First-principles data

Formula  Space group  Functional  Result
WN  P63mc  PBE  density of electronic states g(E) within roughly 0.2 eV on either side of the Fermi level 0.695 states/eV per atom; average Fermi velocity 3.916 10⁵ m/s
NbSiC2  P3m1  PBEsol  density of electronic states g(E) within roughly 0.2 eV on either side of the Fermi level 0.248 states/eV per atom